We ran r2SCAN meta-GGA on He hopping between interstitial positions in Ta (Im3̄m) (at the top of the highest barrier on the 3D diffusion pathway, 3 Ta neighboring He) (remark: rough, from a coarse k-mesh) and found that its V_rel is 6.3 Å^3.
We ran HSE06 hybrid DFT on Sc on Hf's site next to interstitial H in HfO2 (Pca21) (in its lowest form at each charge) (remark: not checked against measurements) and found that its relaxation volume at charge -2, Fermi level at the top of the valence band is 4.4 Å^3, its relaxation volume ΔV_rel of the -2 charge state, Fermi energy at the conduction band edge is 1.6 Å^3, its dΔE_f/dε for (001) in-plane biaxial strain (positive in tension), q = -2, εF = 0 at the VBM is -29 meV/% and its rate of change of formation energy with axial tensile strain, stress applied along [100] only, charge -2, electron chemical potential at the valence band maximum is 51 meV/%.